First-principles data

GGA-PBEsol run on orthorhombic ordered Sr2Si0.5Ge0.5O4 in Cmmm finished: excess enthalpy over a mechanical mixture of I4/mmm Sr2SiO4 and I4/mmm Sr2GeO4 = -1.092 meV/atom